Simulation summary

With DFT (r2SCAN), we obtain for the (110) surface of LaMg2Ge2 (P4/mmm) a work function φ of 3.7 eV.
Calculations on an orthorhombic Sc$_{2}$Au(102) slab (Pnma, orthorhombic) with DFT (r2SCAN) yield a work function φ of 3.0 eV.
With DFT (r2SCAN), we obtain for an orthorhombic Ca$_{2}$MgIr$_{2}$(001) slab (Immm, orthorhombic) a work function φ of 2.0 eV.
With r2SCAN+rVV10, we obtain for an antiperovskite Ba$_{3}$SnO(211) slab (Pm-3m, cubic) a work function φ of 2.2 eV.
With r2SCAN+rVV10, we obtain for the (111) surface of LiSn3 (I4/mmm) a work function φ of 4.0 eV.